First-principles data

BiCa (P6_3/mmc) | DFT (r2SCAN) | temperature coefficient of resistivity at room temperature: 0.34 % per K | electrical resistivity at 77 K: 8.4 uOhm cm | resistivity of a 8 nm nanowire along the most favorable of the three axes at room temperature: 18 uOhm cm | current-weighted electron mean free path at room temperature: 7.8 nm | Drude lifetime τ_D at room temperature: 5.7 fs | κ_e (Wiedemann–Franz, 300 K): 19 W/(m·K)
InHf3 (Pm-3m) | PBEsol + spin-orbit coupling | temperature coefficient of resistivity at room temperature: 0.35 % per K | electrical resistivity at 77 K: 6.1 uOhm cm | resistivity of a 8 nm nanowire along the most favorable of the three axes at room temperature: 49 uOhm cm | current-weighted electron mean free path at room temperature: 4.9 nm | Drude lifetime τ_D at room temperature: 12 fs | κ_e (Wiedemann–Franz, 300 K): 23 W/(m·K)
HfTi3N4 (Cmmm) | PBEsol + spin-orbit coupling | temperature coefficient of resistivity at room temperature: 0.43 % per K | electrical resistivity at 77 K: 1.5 uOhm cm | resistivity of a 8 nm nanowire along the most favorable of the three axes at room temperature: 22 uOhm cm | current-weighted electron mean free path at room temperature: 4.0 nm | Drude lifetime τ_D at room temperature: 5.5 fs | κ_e (Wiedemann–Franz, 300 K): 41 W/(m·K)
cubic Laves phase SrPd2 (Fd-3m) | DFT (r2SCAN) | temperature coefficient of resistivity at room temperature: 0.35 % per K | electrical resistivity at 77 K: 3.7 uOhm cm | resistivity of a 8 nm nanowire along the most favorable of the three axes at room temperature: 56 uOhm cm | current-weighted electron mean free path at room temperature: 23 nm | Drude lifetime τ_D at room temperature: 31 fs | κ_e (Wiedemann–Franz, 300 K): 39 W/(m·K)
ordered Hf0.5Zr0.5Al2 (F-43m) | PBEsol + spin-orbit coupling | temperature coefficient of resistivity at room temperature: 0.38 % per K | electrical resistivity at 77 K: 4.9 uOhm cm | resistivity of a 8 nm nanowire along the most favorable of the three axes at room temperature: 120 uOhm cm | current-weighted electron mean free path at room temperature: 23 nm | Drude lifetime τ_D at room temperature: 56 fs | κ_e (Wiedemann–Franz, 300 K): 20 W/(m·K)
Ag2Al5 (R-3m) | DFT (r2SCAN) | temperature coefficient of resistivity at room temperature: 0.38 % per K | electrical resistivity at 77 K: 0.88 uOhm cm | resistivity of a 8 nm nanowire along the most favorable of the three axes at room temperature: 15 uOhm cm | current-weighted electron mean free path at room temperature: 14 nm | Drude lifetime τ_D at room temperature: 11 fs | κ_e (Wiedemann–Franz, 300 K): 100 W/(m·K)
TiV3Ga2C2 (P3m1) | DFT (r2SCAN) | temperature coefficient of resistivity at room temperature: 0.43 % per K | electrical resistivity at 77 K: 2.8 uOhm cm | resistivity of a 8 nm nanowire along the most favorable of the three axes at room temperature: 41 uOhm cm | current-weighted electron mean free path at room temperature: 6.3 nm | Drude lifetime τ_D at room temperature: 17 fs | κ_e (Wiedemann–Franz, 300 K): 23 W/(m·K)
Al3V4 (I4/mmm) | DFT (r2SCAN) | temperature coefficient of resistivity at room temperature: 0.40 % per K | electrical resistivity at 77 K: 1.7 uOhm cm | resistivity of a 8 nm nanowire along the most favorable of the three axes at room temperature: 22 uOhm cm | current-weighted electron mean free path at room temperature: 7.3 nm | Drude lifetime τ_D at room temperature: 16 fs | κ_e (Wiedemann–Franz, 300 K): 37 W/(m·K)
TaYB4 (P6/mmm) | PBEsol + spin-orbit coupling | temperature coefficient of resistivity at room temperature: 0.50 % per K | electrical resistivity at 77 K: 0.63 uOhm cm | resistivity of a 8 nm nanowire along the most favorable of the three axes at room temperature: 24 uOhm cm | current-weighted electron mean free path at room temperature: 25 nm | Drude lifetime τ_D at room temperature: 30 fs | κ_e (Wiedemann–Franz, 300 K): 86 W/(m·K)
LaMg2Cu9 (P63/mmc) | DFT (r2SCAN) | temperature coefficient of resistivity at room temperature: 0.36 % per K | electrical resistivity at 77 K: 4.1 uOhm cm | resistivity of a 8 nm nanowire along the most favorable of the three axes at room temperature: 24 uOhm cm | current-weighted electron mean free path at room temperature: 7.8 nm | Drude lifetime τ_D at room temperature: 14 fs | κ_e (Wiedemann–Franz, 300 K): 31 W/(m·K)
kotulskite (palladium monotelluride) | DFT (r2SCAN) | temperature coefficient of resistivity at room temperature: 0.34 % per K | electrical resistivity at 77 K: 6.0 uOhm cm | resistivity of a 8 nm nanowire along the most favorable of the three axes at room temperature: 32 uOhm cm | current-weighted electron mean free path at room temperature: 4.6 nm | Drude lifetime τ_D at room temperature: 5.3 fs | κ_e (Wiedemann–Franz, 300 K): 26 W/(m·K)
Ta3Si (P4_2/n) | DFT-PBEsol | temperature coefficient of resistivity at room temperature: 0.36 % per K | electrical resistivity at 77 K: 23 uOhm cm | resistivity of a 8 nm nanowire along the most favorable of the three axes at room temperature: 150 uOhm cm | current-weighted electron mean free path at room temperature: 2.6 nm | Drude lifetime τ_D at room temperature: 12 fs | κ_e (Wiedemann–Franz, 300 K): 5.5 W/(m·K)